aqueous silicon–hydrogen bond oxidation in the Si(SiH₃)(OH)₂–H cluster model of Si with peracetic acid as the oxidizing agent, 3 additional explicit water molecules, 1 M etchant, stepwise oxidation / PBE0-D3(BJ)/SMD//B3LYP-D4 (remark: this method missed its lab check) / Gibbs energy of the intermediate relative to the separated reactants (adduct, 25 °C) 50.3 kJ/mol / Gibbs energy of the second transition state relative to the separated reactants (H-O forms, Si-H breaks and O-O breaks, 25 °C) 78.8 kJ/mol